Computed values

| compound | space group | method | average first-shell bond length around the Tl site [Å] |
|---|---|---|---|
| Tl3Cu5O4 | Cm | PBEsol | 2.499 |